ordered Ge$_{1.5}$Si$_{1.5}$N$_{4}$ (R-3m), aluminum dopant on a germanium site, site fraction 1/6
functional: GGA-PBE
remark: doubtful: the moment doesn't fit the electron count, so bands are partly filled on this k-mesh
net spin moment of the cell: 0.810 μB
largest spin moment on one atom: 0.109 μB